DFT results

single Mn adatom on 3% biaxially tensile-strained Ru(0001); r2SCAN+rVV10; hcp−fcc hollow-site energy difference -0.196 eV